DFT results

Ti2Pt2GaSb (101) surface [I-42d], top layer Pt, then TiSb, Pt and TiGa, from the bulk band edges; r2SCAN meta-GGA; ionization energy: 4.67 eV
BaYCuSe3 (011) surface [Cmcm], top layer Cu, then Se, from the bulk band edges; HSE06 hybrid DFT; ionization energy: 5.72 eV
InGa3Sb4 [P-43m], (110) surface, ending in InGaSb2 over Ga2Sb2, from the bulk band edges; r2SCAN+rVV10; ionization energy: 4.62 eV
Zn4P6N12S (100) surface [I-43m], top layer half a plane of P, then 2 Zn, from the bulk band edges; HSE06 hybrid DFT; ionization energy: 7.27 eV
Ru2Ge3 [Pbcn], (100) surface, ending in half a plane of Ge over Ge and Ru, from the bulk band edges; HSE06 hybrid DFT; ionization energy: 4.52 eV
Ba3GaSb3 [Pnma], (010) surface, ending in 2 Ba over 2 Sb, from the bulk band edges; HSE06 hybrid DFT; ionization energy: 3.51 eV
21R-silicon carbide (10-11) surface, top layer Si, then C, Si, C and Si, from the bulk band edges; r2SCAN meta-GGA; ionization energy: 5.90 eV; vs experimental value: SiC (phase not stated): ionisation energy = 6.5 eV (approximate value)
SrAl2SiS6 (021) surface [C2/c], top layer Al, then AlS4, from the bulk band edges; r2SCAN+rVV10; ionization energy: 6.53 eV
AgAs3O8 (110) surface [C2/m], top layer half a plane of AgAs, then 2 O, from the bulk band edges; HSE06 hybrid DFT; ionization energy: 6.85 eV
Mg2CdO3 (10-12) surface [P-3m1], top layer Mg2CdO3, then Mg2CdO3, from the bulk band edges; r2SCAN meta-GGA; ionization energy: 5.23 eV
Ni2W(CN)8 (112) surface [I4/mcm], top layer C2N2, then Ni2W2, from the bulk band edges; HSE06 hybrid DFT; ionization energy: 5.11 eV
Sn2P2Se6 (tin selenohypodiphosphate) [P21/c], (010) face, top layer Se, then half a plane of Se and Sn, from the bulk band edges; r2SCAN+rVV10; ionization energy: 5.59 eV